{"formula": "low-density a-InGaZnO4 (ρ = 5.24 g/cm³)", "case": "O atom (bonded to 3 In at 2.07 to 2.16 Å), pristine, quenched model 5", "xc": "LAK on r²SCAN geometries", "remark": "such values missed their lab check; a learned potential made the glass", "NQCC C_Q for ¹⁷O [MHz]": 4.02}